DFT results

crystal & theory & remark & adsorption energy at the step's foot, from the free atom (negative if bound) [eV] \\
\hline
single Rh adatom at a close-packed step of V(110) & r2SCAN+rVV10 & this method missed its lab check on metal adatoms; the adatom is metastable, as it's lower once it enters or rearranges the surface & -6.832 \\
lone Mo adatom at a square-microfaceted A step on Zn(0001) & r2SCAN+rVV10 & this method missed its lab check on metal adatoms; the adatom is metastable, as it's lower once it enters or rearranges the surface; the adatom is partly embedded, or the surface buckles under it; probably depends on the cell's size; functionals disagree on its spin & -3.360 \\
a single Ag adatom at a close-packed step of Ir(100) & PBEsol & the same calculation in r2SCAN+rVV10 missed its lab check on metal adatoms & -3.637 \\
lone Fe adatom at a square-microfaceted A step on Hf(0001) & PBEsol & the same calculation in r2SCAN+rVV10 missed its lab check on metal adatoms; functionals disagree on its spin & -5.810 \\
single Ag adatom at a triangular-microfacet step edge (B step) on the (111) face of Au & RPBE & the same calculation in r2SCAN+rVV10 missed its lab check on metal adatoms & -1.971 \\